First-principles data

Compound & Space group & Method & Result \\
\hline
K2VBr2Cl4 & I4/m, no. 87 & r2SCAN+U+rVV10 & computed band gap Eg 0.94 eV \\
Na3SmSc2Te6 & C2/m & r2SCAN+rVV10 & minimum Sc–Te interatomic distance 2.95 Å; minimum Sm–Te interatomic distance 3.10 Å; minimum Na–Te interatomic distance 3.11 Å \\
YNb2Co2 & I4/mmm, no. 139 & DFT-r2SCAN & plasma frequency 4.62 eV; Fermi-surface rms average of vF 4.72 ×10⁵ m/s; electrical resistivity times electron MFP 11.3 ×10⁻¹⁶ Ω m²; minimum plasma frequency 4.55 eV; Drude plasma energy (maximum over directions) 4.65 eV; ρλ along the most favorable axis 10.8 ×10⁻¹⁶ Ω m² \\
Y2Ni & Cmc21 & DFT-r2SCAN & computed band gap Eg 0.00 eV \\
Ba2Au7Ge & P-4m2 & DFT-r2SCAN & real part of the dielectric function at 633 nm -4.5; Im(ε) at 633 nm 22 \\
RaIr4S8 & C2/m, no. 12 & DFT-r2SCAN & me* 1.80 m_0 \\
BaNi12B6 & R-3m, no. 166 & DFT-r2SCAN & average net Bader charge per Ba atom 1.28 e; average net Bader charge per Ni atom 0.04 e; average net Bader charge per B atom -0.29 e \\
Y6SbTe2Se3 & C2/m, no. 12 & r2SCAN+rVV10 & computed Eg^SOC 0.00 eV \\